orthorhombic WPd3 (Pmmn) | PBEsol+DMFT | largest local d moment surviving at long times in the paramagnet: 0.006 μ_B | instantaneous d-shell moment (maximum over sites): 0.805 μ_B | quasi-particle mass in units of the bare band mass: 1.021